DFT results

Formula  System  Theory  Remark  Result
surface step MoOCl4* + SiI3* → MoOCl3* + SiClI3* at Si-terminated MoSi2(10-11) in its hexagonal phase  -  harmonic transition-state theory on optB88-vdW//rev-vdW-DF2  the same calculation in rev-vdW-DF2 missed its lab check on barriers; the surface itself rearranges; the path may rise further; only an estimate, as no saddle converged; further bonds break past the saddle  base-10 logarithm of the per-site reverse rate constant in s⁻¹ at 300 °C and unit coverages 0.9
conversion of adsorbed RuCl2(CO)3 and adsorbed silicon into adsorbed RuCl(CO)3 and adsorbed SiCl on Ru(0001)  -  harmonic transition-state theory on optB88-vdW//rev-vdW-DF2  the same calculation in rev-vdW-DF2 missed its lab check on barriers; a ligand is bound by another atom than usual; only an estimate, as no saddle converged; further bonds break past the saddle  base-10 logarithm of the per-site reverse rate constant in s⁻¹ at 300 °C and unit coverages 3.4
*CH3CH2I → *C2H5 + *I on Mo(110) predosed with fluorine to 10.7 atoms nm⁻²  slab cell with a surface area of 1.12 nm²  harmonic transition-state theory on rev-vdW-DF2  this method missed its lab check on clean surfaces' barriers; the layer rearranges into a higher form than its reference, and a lower one may exist; the layer has a lower arrangement that the search missed; further bonds break past the saddle  base-10 logarithm of the per-site reverse rate constant in s⁻¹ at 300 °C and unit coverages -1.9
the reaction H2* → 2 H* on Ru/Si-terminated CsCl-type RuSi(110) precovered with 8.2 Cl per nm²  0.97 nm² cell  harmonic transition-state theory on RPBE//rev-vdW-DF2  the surface itself rearranges; the layer rearranges into a lower form than its reference; the layer has a lower arrangement that the search missed; the search may have missed a lower arrangement of the layer  base-10 logarithm of the per-site reverse rate constant in s⁻¹ at 300 °C and unit coverages 10.2
CCN(ads) → CN(ads) + C(ads) on mixed-terminated (Al/Co) CoAl(110)  -  harmonic transition-state theory on r2SCAN+rVV10//rev-vdW-DF2  the same calculation in rev-vdW-DF2 missed its lab check on barriers; the slab's lower magnetic state isn't used  base-10 logarithm of the per-site reverse rate constant in s⁻¹ at 300 °C and unit coverages -5.3
elementary step CHNH* → CH* + NH* on NiAl(110) (Al/Ni termination) precovered with 5.3 Al(CH3) per nm²  slab cell with a surface area of 0.94 nm²  harmonic transition-state theory on optB88-vdW//rev-vdW-DF2  the same calculation in rev-vdW-DF2 missed its lab check on clean surfaces' barriers; an adsorbed state may be short-lived  base-10 logarithm of the per-site reverse rate constant in s⁻¹ at 300 °C and unit coverages 1.2
the reaction Rh(CH2CHCH2)(CO)2* → Rh(CH2CHCH)(CO)2* + H* on Rh(111)  -  harmonic transition-state theory on RPBE//rev-vdW-DF2  a ligand is bound by another atom than usual  base-10 logarithm of the per-site reverse rate constant in s⁻¹ at 300 °C and unit coverages 4.8
dissociation of adsorbed SiH3SiH into adsorbed SiH3 and SiH on Si-terminated ZrSi2(021) (lattice parameters c < a < b)  -  harmonic transition-state theory on RPBE//rev-vdW-DF2  the barrier may be far too high, as the path may not begin at the reactant's lowest pose; the path may not begin at the reactant's pose  base-10 logarithm of the per-site reverse rate constant in s⁻¹ at 300 °C and unit coverages 2.3
SiH3CH3(ads) → SiH2CH3(ads) + H(ads) over Cp-precovered (1.9 per nm²) Ni/Si-terminated NiSi(111)  slab cell with a surface area of 1.54 nm²  harmonic transition-state theory on r2SCAN+rVV10//rev-vdW-DF2  the same calculation in rev-vdW-DF2 missed its lab check on clean surfaces' barriers  base-10 logarithm of the per-site reverse rate constant in s⁻¹ at 300 °C and unit coverages -0.5
reaction Co(tmeda)Cl2* → Co(CH3N(CH3)CH2CHN(CH3)CH3)Cl2* + H* on Si-terminated CoSi2(111)  tmeda: tetramethylethylenediamine  harmonic transition-state theory on RPBE//rev-vdW-DF2  a bond is so stretched that an adsorbate may be little more than its pieces; the barrier may be far too high, as the path may not begin at the reactant's lowest pose; only an estimate, as no saddle converged  base-10 logarithm of the per-site reverse rate constant in s⁻¹ at 300 °C and unit coverages 5.6
reaction Al(C2H5)(Cp)* → Al(C2H5)* + (Cp)* on Al/Ru-terminated RuAl(110)  -  harmonic transition-state theory on optB88-vdW//rev-vdW-DF2  the same calculation in rev-vdW-DF2 missed its lab check on barriers  base-10 logarithm of the per-site reverse rate constant in s⁻¹ at 300 °C and unit coverages 9.2
*IrH(PF3)4 → *Ir(PF3)4 + *H on Ir(111) predosed with phosphorus to 5.0 atoms nm⁻²  slab cell with a surface area of 1.61 nm²  harmonic transition-state theory on RPBE//rev-vdW-DF2  -  base-10 logarithm of the per-site reverse rate constant in s⁻¹ at 300 °C and unit coverages 3.5; log10 γ at 300 °C, γ = reaction probability per gas-surface collision -22.0
the reaction Si3H8* → SiH3SiH2SiH2* + H* on Si-terminated IrSi(011) (axes b < a < c) precovered with 4.4 PF3 per nm²  1.57 nm² cell  harmonic transition-state theory on RPBE//rev-vdW-DF2  -  base-10 logarithm of the per-site reverse rate constant in s⁻¹ at 300 °C and unit coverages 2.9; log10 of the reactive sticking coefficient at 300 °C, neglecting site blocking by the layer -25.1
reaction SiH4* + Cl* → SiH3* + HCl* on Ni-terminated δ-Ni2Si(100) (axes b < a < c) precovered with 5.7 Cl per nm²  slab cell with a surface area of 1.05 nm²  harmonic transition-state theory on optB88-vdW//rev-vdW-DF2  the same calculation in rev-vdW-DF2 missed its lab check on clean surfaces' barriers; an adsorbed state may be short-lived; the barrier may be too high, as the path starts above the reactants' lowest state  base-10 logarithm of the per-site reverse rate constant in s⁻¹ at 300 °C and unit coverages 2.9
reaction Sc(cyclo[C(CH2)CHCHCHCH])(MeCp)2* → Sc(MeCp)2* + cyclo[C(CH2)CHCHCHCH]* on Sc/Si-terminated ScSi(010) (axes c < a < b)  -  harmonic transition-state theory on optB88-vdW//rev-vdW-DF2  the same calculation in rev-vdW-DF2 missed its lab check on barriers  base-10 logarithm of the per-site reverse rate constant in s⁻¹ at 300 °C and unit coverages 6.0
splitting of adsorbed SiF4 into adsorbed SiF3 and one F adatom on the Si-terminated (112) face of tetragonal WSi2 precovered with fluorine at an areal density of 9.6 atoms/nm²  slab cell with a surface area of 1.24 nm²  harmonic transition-state theory on optB88-vdW//rev-vdW-DF2  the same calculation in rev-vdW-DF2 missed its lab check on clean surfaces' barriers; the surface itself rearranges; the layer rearranges into a higher form than its reference, and a lower one may exist; an adsorbed state may be short-lived; may include a further rebuilding of the surface  base-10 logarithm of the per-site reverse rate constant in s⁻¹ at 300 °C and unit coverages 0.1